First-principles data

- tetragonal iron phosphate (FePO4) (space group I41/amd): r2SCAN+U volumetric mass density 4.26 g/cm³, energy above the convex hull of competing phases 70 meV per atom [observed: FePO4 (α, trigonal, P3121): density = 3.05 g/cm³ (298 K, average of several determinations, X-ray crystal structure)]
- NiSnSb2S6 (space group R3): r2SCAN+rVV10 volumetric mass density 4.44 g/cm³, energy above the convex hull of competing phases 101 meV per atom, crystal binding energy relative to isolated atoms 3.56 eV/atom
- tetragonal Ag1 Al2 Cr1 (space group P4/mmm): DFT (r2SCAN) volumetric mass density 5.94 g/cm³, energy above the convex hull of competing phases 69 meV per atom, crystal binding energy relative to isolated atoms 3.48 eV/atom, N(E_F) 0.26 per eV per atom
- triclinic Bi1 Rh3 S6 (space group P-1): r2SCAN+rVV10 volumetric mass density 6.45 g/cm³, crystal binding energy relative to isolated atoms 4.42 eV/atom
- monoclinic Ca1 P4 (space group P21/c): DFT (r2SCAN) volumetric mass density 2.35 g/cm³, crystal binding energy relative to isolated atoms 3.72 eV/atom
- cubic As1 Fe4 Si3 W4 (space group P-43m): DFT (r2SCAN) volumetric mass density 10.98 g/cm³, energy above the convex hull of competing phases 141 meV per atom, crystal binding energy relative to isolated atoms 5.69 eV/atom, N(E_F) 0.32 per eV per atom
- monoclinic O6 Rh1 Ru2 (space group C2/m): DFT (r2SCAN) volumetric mass density 7.21 g/cm³, energy above the convex hull of competing phases 76 meV per atom, crystal binding energy relative to isolated atoms 4.96 eV/atom, N(E_F) 0.36 per eV per atom
- AgAuF2 (space group C2/m): r2SCAN+rVV10 volumetric mass density 9.65 g/cm³, crystal binding energy relative to isolated atoms 3.10 eV/atom
- monoclinic Ca1 Ge1 Mn2 N4 (space group P21/c): DFT (r2SCAN) volumetric mass density 4.98 g/cm³, energy above the convex hull of competing phases 49 meV per atom, crystal binding energy relative to isolated atoms 4.60 eV/atom, N(E_F) 0.09 per eV per atom
- LaRuF7 (space group P21/c): r2SCAN+rVV10 volumetric mass density 4.43 g/cm³, energy above the convex hull of competing phases 117 meV per atom, crystal binding energy relative to isolated atoms 4.89 eV/atom
- triclinic Bi2 Ni1 S5 (space group P-1): r2SCAN+rVV10 volumetric mass density 5.67 g/cm³, energy above the convex hull of competing phases 97 meV per atom, crystal binding energy relative to isolated atoms 3.53 eV/atom
- triclinic Nb1 Sn3 Te5 (space group P1): r2SCAN+rVV10 volumetric mass density 6.44 g/cm³, energy above the convex hull of competing phases 33 meV per atom, crystal binding energy relative to isolated atoms 3.64 eV/atom, N(E_F) 0.36 per eV per atom